According to GGA-PBEsol, a neutral Si vacancy (site 1 of 4) in trigonal Sn2Si4C5Ge in P3m1, no. 156 (36-atom cell, from the pure elements) has a formation energy of -1.07 eV. At the LDA level, a neutral O vacancy (5-fold site) in tetragonal K3TaO8 in I-42m, no. 121 (24-atom cell, from the pure elements) (remark: doubtful: it includes the strain energy of another functional's geometry) shows a formation energy of 0.39 eV.